Simulation summary

an O vacancy near the interface of SiO2 on the polar faces of 4H-SiC, 5.6 Å into the amorphous SiO2 from interface 2, the C face, (000-1), of 4H-SiC against SiO2, total charge 0, reaction: Si-Si + H2O → Si-OH + H-Si by r2SCAN + harmonic transition-state theory (remark: one path at one site in one model; an end point may not be fully relaxed; only H's modes are counted; no tunnelling; not checked against measurements) -> kinetic isotope effect on the forward rate, hydrogen over deuterium (at 125 °C) 4.5, kinetic isotope effect on the forward rate, hydrogen over deuterium (at 400 °C) 2.6, kinetic isotope effect on the reverse rate, hydrogen over deuterium (at 125 °C) 2.3, kinetic isotope effect on the reverse rate, hydrogen over deuterium (at 400 °C) 1.8
dangling bond of Si3≡Si• type near the Si(001)/HfO2 interface, 0.7 Å into the Si from interface 2, the lower (001) face of Si against HfO2, total charge 0, reaction: Si-H → H in one of that atom's back bonds by r2SCAN + harmonic transition-state theory (remark: one path at one site in one model; only H's modes are counted, with one too many at the saddle; no tunnelling; the same calculation in HSE06 missed its lab check) -> kinetic isotope effect on the forward rate, hydrogen over deuterium (at 125 °C) 1.2, kinetic isotope effect on the forward rate, hydrogen over deuterium (at 400 °C) 1.1